When an In dangling bond (backed by two P and one O) with Si in place of the In near the interface of HfO2 on In-terminated InP(001) (1.0 Å into the InP from interface 2, the lower cation-terminated (001) face of InP against HfO2) is calculated with r2SCAN (remark: one site in one model; one charge is only metastable; the same calculation in HSE06 missed its lab check), the transition level above valence band of InP (+2/0) is 1.35 eV.